First-principles data

Compound	Case	Theory	Remark	Lowest-formation-energy charge state with the Fermi level at the valence band edge of 4H-SiC [e]	Thermodynamically stable charge state with the Fermi level at the 4H-SiC CBM [e]
one Si atom replacing C in the vicinity of the SiO2/4H-SiC(1-100) interface	5.6 Å into the 4H-SiC from interface 2, at a site bonded to 4 Si	HISS	one site in one model; shallow levels aren't counted	1	0.00